Sr₃Ca₃GeO₈ (space group C2/m) was studied in vdW-DF (remark: doubtful), where its reciprocal of the direction-averaged inverse hole effective mass equals 1.183 m₀.
In₃GaPSb₃ (space group R3m) (P = 0.5 GPa) was studied in PET-OMat-S (machine-learned potential), where its softest optical mode frequency at q = 0 (negative if unstable) equals 23.90 cm⁻¹.